Computed values

cubic Na3SbSe4 (3 1 0) surface; r2SCAN+rVV10; surface energy 0.45 J/m²
Pt3Si in I4/mcm, (110) surface; r²SCAN; surface energy 1.68 J/m²
Rb2HgP (41-50) surface in #194; r2SCAN+rVV10; surface energy 0.34 J/m²
Cs4ON10 (2 0 1) surface in #5; r2SCAN+rVV10 (remark: perhaps lowered by a distortion); surface energy 0.29 J/m²
Li2Co (11-23) surface in #166; r²SCAN; surface energy 0.38 J/m²
BO (0 1 0) surface in #58; r2SCAN+rVV10; surface energy 0.28 J/m²
Rh2MnSi in Fm-3m, (110) surface; r²SCAN; surface energy 1.70 J/m²
Zr2Ta8Mn9 in I4/mmm, (001) surface; r²SCAN; surface energy 1.57 J/m²
Fe2Co4AlGe (0001) surface in #166; r²SCAN; surface energy 2.44 J/m²
Cr3Mn2 (1 0 1) surface in #139; r2SCAN+rVV10; surface energy 2.39 J/m²
Rh7IrAl8 (11-20) surface in #160; r²SCAN; surface energy 1.77 J/m²
Y3MnFe2C6 in Amm2, (311) surface; r²SCAN; surface energy 1.60 J/m²
TlAgHg2Si2O2F12 (1 1 2) surface in #1; r²SCAN (remark: may be polar); surface energy 0.47 J/m²
Mg2ZnTe3 (3 1 0) surface in #36; r²SCAN; surface energy 0.32 J/m²
V3O4 in Fd-3m, (100) surface; r²SCAN (remark: may be polar); surface energy 1.47 J/m²
SrBeSi (11-24) surface in #194; r²SCAN; surface energy 0.99 J/m²
In2SnTe (11-23) surface in #160; r2SCAN+rVV10; surface energy 0.46 J/m²
La2Pd17 (0001) surface in #166; r²SCAN; surface energy 1.49 J/m²
CaCl2 (1 1 0) surface in #60; r²SCAN; surface energy 0.28 J/m²
Nb3Mn3BeSi2 in P-62m, (11-21) surface; r²SCAN; surface energy 2.31 J/m²
BaGe2 (11-20) surface in #164; r²SCAN; surface energy 0.52 J/m²
V3Mn3Fe4Si2C2 in F-43m, (110) surface; r²SCAN; surface energy 2.38 J/m²
Ni2Pd2PtAg in P4/mmm, (001) surface; r²SCAN; surface energy 1.32 J/m²
MoB (1 1 4) surface in #141; r²SCAN; surface energy 3.06 J/m²